| compound | symmetry | system | functional | spin-orbit-corrected minimum direct gap from HSE06-based G₀W₀ [eV] | Eg^dir − Eg (HSE06+G0W0, with SOC) [eV] |
|---|---|---|---|---|---|
| chalcopyrite CdGeAs2 | I-42d | start: HSE06 | G₀W₀@HSE06 (with r²SCAN's spin-orbit coupling added) | 0.57 | 0.00 |